orthorhombic La₂NiO₄ (space group Cmce, #64) by r²SCAN+U => E_form -3.04 eV atom⁻¹
(011)-oriented orthorhombic Zr₂V₂FeCo surface (space group Amm2, #38) by r2SCAN => H adsorption energy (r2SCAN) -1.14 eV, S adsorption energy (r2SCAN) -3.67 eV, hydrogen adsorption energy minus sulfur adsorption energy with the r2SCAN meta-GGA functional 2.52 eV